orthorhombic Al2CoFe2Ga2 (Fmmm), -4.5% biaxial strain in (001), no Poisson relaxation by r2SCAN-L -> density of states within about 0.2 eV of the Fermi level 0.375 states/eV per atom
rhombohedral InPd4Sc2Zn (R-3m), (11-20) in-plane biaxial strain of -0.75% by DFT (r2SCAN) -> density of states within about 0.2 eV of the Fermi level 0.506 states/eV per atom, energy relative to the unstrained cell 1.259 meV/atom, mean in-plane stress, positive in tension -1.591 GPa
monoclinic In2Sc2Se3Te3 (Pm), at 4 GPa by SCAN -> density of states within about 0.2 eV of the Fermi level 0.254 states/eV per atom
tetragonal Co3Cu5 (P4mm) by DFT (r2SCAN) -> density of states within about 0.2 eV of the Fermi level 0.498 states/eV per atom, spin polarisation near the Fermi level -53.12 %, largest spin moment on one atom 1.900 μB